Computed values

Crystal; Space group; System; Functional; Result; observed
4H-ZnS; P63mc; +0.5% biaxial strain in the (11-20) plane; GW (G0W0 from r2SCAN); "theoretical smallest direct gap 3.469 eV; median energy of optical transitions 7.650 eV"; unstrained ZnS (4H, P63mc): band gap 3.85 eV
Mo2VReTe8; Imm2; -2% biaxial strain in the (010) plane; evGW@r2SCAN; theoretical smallest direct gap 1.289 eV; -